Sn3In3Se8 (R-3m, No. 166)
functional: r2SCAN+rVV10
interband ε2 (0.5 eV): 3.1
interband ε2 (0.75 eV): 0.69
interband ε2 (1 eV): 2.5
interband ε2 (1.25 eV): 3.7
interband ε2 (1.5 eV): 4.9
interband ε2 (2 eV): 5.3

Tl5Br2Cl3 (C2/m, No. 12)
functional: r2SCAN+rVV10 shifted to the HSE06 gap
onset of direct absorption at 1 per μm: 2.96 eV
computed onset above band gap: 0.14 eV
onset of direct absorption at 10 per μm: 3.69 eV
direct absorption at 589 nm: 0.00 per μm
efficiency of an ideal solar cell 0.5 μm thick by direct absorption: 4.7 %

LaBaS2 (R-3m, No. 166)
functional: r2SCAN+rVV10
states at the Fermi level: 0.41 per eV per atom

AlLa3 (Pm-3m, No. 221)
functional: r²SCAN
permittivity at 633 nm (ε1): -16
permittivity at 633 nm (ε2): 31

EuC10 (Im-3, No. 204)
functional: r²SCAN
plasma frequency: 0.85 eV
rms Fermi velocity: 2.36 ×10⁵ m/s
resistivity times mean free path: 171 ×10⁻¹⁶ Ω m²
spin polarisation of current: 27 %

CrMg2I6 (C2/m, No. 12)
functional: r2SCAN+U+rVV10
quadrupole coupling size (Cr): 21.7 MHz
highest NQR line (Cr): 10.9 MHz

Rb2MgHg3F12 (R-3m)
functional: HSE
computed band gap: 0.00 eV

Sc5Ge2Se2 (Cmce, No. 64)
functional: r²SCAN
site moments (Ge): -0.04 μB

ZnPtNi2 (P4/mmm, No. 123)
functional: r²SCAN
mean interband ε2 from 800 to 2500 nm: 41

Ga2BiOF7 (Imm2, No. 44)
functional: r²SCAN
bulk over shear modulus: 3.73
longitudinal sound speed: 4.16 km/s
transverse sound speed: 1.85 km/s
mean sound speed: 2.09 km/s
Debye temperature: 257 K
minimum lattice thermal conductivity: 0.75 W/(m K)

LaEuPt2 (Amm2)
functional: r²SCAN
states at the Fermi level per eV per atom of its element (La 5d): 0.73
states at the Fermi level per eV per atom of its element (La 4f): 0.068
states at the Fermi level per eV per atom of its element (Eu 5d): 0.52
states at the Fermi level per eV per atom of its element (Eu 4f): 0.79
states at the Fermi level per eV per atom of its element (Pt 5d): 0.12

C36H34O4 (P-1, No. 2)
functional: r2SCAN+rVV10 shifted to the HSE06 gap
direct absorption at 589 nm: 0.00 per μm
efficiency of an ideal solar cell 0.5 μm thick by direct absorption: 16.8 %

In4Rh5Mg (P4/mmm, No. 123)
functional: r²SCAN
interband ε2 (0.5 eV): 25
interband ε2 (0.75 eV): 24
interband ε2 (1 eV): 25
interband ε2 (1.25 eV): 24
interband ε2 (1.5 eV): 21
interband ε2 (2 eV): 18

Au4Rb10S (R-3m, No. 166)
functional: r²SCAN
mean Bader charge (Rb): 0.68 e
mean Bader charge (Au): -1.27 e
mean Bader charge (S): -1.58 e

MgMn(CO3)2 (R-3)
functional: GW (G₀W₀@r2SCAN)
computed band gap: 6.99 eV

Mg4Y (I4/m, No. 87)
functional: r²SCAN
field gradient Vzz (Y): -2.09 ×10²¹ V/m²
field gradient's asymmetry (Y): 0.00
field gradient Vzz (Mg): 0.33 ×10²¹ V/m²
field gradient's asymmetry (Mg): 0.56
quadrupole coupling size (Mg): 1.57 MHz
highest NQR line (Mg): 0.448 MHz